crystal; space group; system; method; lowest optical phonon at the zone centre (negative if imaginary) [cm⁻¹]
MgZnTe2; P-4m2; -; DFT (LDA); 48.66
monoclinic HfTiN (hafnium titanium nitride); #6; -; PET-OMat-S (machine-learned potential); 81.28
tetragonal HfSnO4 (hafnium tin oxide); #115; -; MACE-MPA-0 (machine-learned potential); -52.63
WS2; -; sheet; DFT-r2SCAN; 293.9
HgZn3S2Te2; P3m1; -; Stillinger-Weber (force field); 37.91
hexagonal magnesium telluride (MgTe); #186; -; DFT-PBEsol; 28.44
CsI; Fm-3m; +3% biaxial strain in the (001) plane, other dimensions held; DFT-PBEsol; 47.02
tetragonal SnCdSSe; #123; -; MACE-MPA-0 (machine-learned potential); -50.93